First-principles data

KAc$_2$PaSe$_6$ (R3, #146) was studied in r²SCAN+rVV10 shifted to the HSE06 gap, where its threshold energy for direct absorption of 1 per micrometer equals 3.12 eV, its calculated E$_{onset}$ − E$_g$ equals 0.22 eV, its threshold energy for direct absorption of 10 per micrometer equals 3.20 eV, its coefficient of direct absorption for 589 nm light equals 0.00 per μm and its maximum theoretical PV efficiency for a 0.5-micrometer-thick absorber (direct absorption only) equals 3.9 %.
Within r²SCAN+rVV10 shifted to the HSE06 gap, SrCa$_2$ZnSe$_4$ (Cmcm, #63) is found to have a threshold energy for direct absorption of 1 per micrometer of 3.01 eV, a calculated E$_{onset}$ − E$_g$ of 0.30 eV, a threshold energy for direct absorption of 10 per micrometer of 3.92 eV, a coefficient of direct absorption for 589 nm light of 0.00 per μm and a maximum theoretical PV efficiency for a 0.5-micrometer-thick absorber (direct absorption only) of 4.3 %.